DFT results

KNa2Bi (Fm-3m, No. 225) by PET-OMat-S (machine-learned potential) => energy of formation -0.37 eV per atom
orpiment (As2S3) (P21/c) by HISS => theoretical band gap 3.17 eV [experiment: band gap 2.5 eV (monoclinic)]
ZrZnAl2 (P4/mmm, No. 123) by OFR2 => density of states within about 0.2 eV of the Fermi level 0.239 states/eV per atom, mean Fermi velocity 8.402 10⁵ m/s
LaMg2Zn2 (C2/m, No. 12) by HSE06 hybrid DFT (remark: doubtful: it relaxed to a cell whose proportions differ from the given one's by over 8%) => density of states within about 0.2 eV of the Fermi level 0.677 states/eV per atom
GaAl2N2As (P21, No. 4) by r2SCAN meta-GGA => bulk modulus 145 GPa
YSc4InN6 (P-3m1) by DFT (PBEsol) => elastic constant C33 392.4 GPa, elastic constant C44 120.6 GPa, Poisson's ratio (Hill average) 0.225, longitudinal speed of sound in a polycrystal 8.330 km/s, transverse speed of sound in a polycrystal 4.963 km/s, elastic Debye temperature 715.8 K
Ba2AuO2Cl (R-3m), +1% biaxial strain in the (11-20) plane by DFT-LDA => theoretical smallest direct gap 2.260 eV
ZnYScAl (F-43m, No. 216) by OFR2 => energy of formation -0.41 eV per atom
Ni2CuAl3 (Cmmm) by r2SCAN meta-GGA => theoretical band gap 0.00 eV
ScZn2SbO6 (R3, No. 146), uniaxial [0001] strain of +3.6% by r2SCAN meta-GGA => lattice constant a 5.184 Å, lattice constant c 14.54 Å, density 5.790 g/cm³, mean distance to the nearest neighbour 1.997 Å, shortest distance from Sc to its first shell of neighbours 2.071 Å, longest distance from Sc to its first shell of neighbours 2.183 Å
BaCaPdO4 (P2/m, No. 10) by r2SCAN meta-GGA => energy of formation -1.98 eV per atom
Mg4PdAu3Al2 (C2, No. 5) by DFT (PBEsol) => density of states within about 0.4 eV of the Fermi level 0.334 states/eV per atom
CaLi (Pm-3m) by BEEF-vdW (remark: without LO-TO splitting) => top optical phonon 201 cm⁻¹
BaSrPtBr (P21/m) by r2SCAN meta-GGA => mean distance from the Br site to its 6 nearest neighbours 3.454 Å
Cs2MoO2S2 (C2/c, No. 15), (001)-plane biaxial strain: -3.6%, cell clamped out of plane by r2SCAN meta-GGA => theoretical smallest direct gap 2.707 eV
ordered SnPbS0.5Se1.5 (R3m, No. 160) by MACE-MPA-0 (machine-learned potential) => volume 28.2 Å³ per atom
rhombohedral BiFeO3 (R3c), -1% biaxial strain in the (10-10) plane by DSH => theoretical band gap 4.30 eV
VAu4 (I4/mmm), +1.5% biaxial strain in the (001) plane by MACE-MPA-0 (machine-learned potential) => energy relative to the unstrained cell 2.418 meV/atom, mean in-plane stress, positive in tension 1.407 GPa
TaPt (Cmcm), +1.5% biaxial strain in the (010) plane by DFT (PBEsol) => lowest optical phonon at the zone centre (negative if imaginary) 81.71 cm⁻¹
ordered TiS1.5Se0.5 (P-3m1, No. 164) by rVV10 => lowest optical phonon at the zone centre (negative if imaginary) -87.81 cm⁻¹
LuCuO2 (P63/mmc, No. 194), -1% biaxial strain parallel to (10-10) by r2SCAN meta-GGA => lattice constant c 11.27 Å, density 7.853 g/cm³, mean distance to the nearest neighbour 1.906 Å, shortest distance from Lu to its first shell of neighbours 2.218 Å, longest distance from Lu to its first shell of neighbours 2.231 Å, strain normal to the (10-10) plane 0.854 %
AgAuZnCl4 (I-4, No. 82) by DFT (PBEsol) => mean electronic relative permittivity 3.914, long-wavelength refractive index (mean over directions) 1.978
Au3Ag (P-6m2, No. 187) by PET-MAD-S 1.6 (machine-learned potential) => volume 17.7 Å³ per atom
InBSb2 (P-4m2, No. 115), uniaxial [001] strain of +0.8% by r2SCAN meta-GGA => density of states within about 0.2 eV of the Fermi level 0.083 states/eV per atom, energy relative to the unstrained cell 0.481 meV/atom, uniaxial stress, positive in tension 0.717 GPa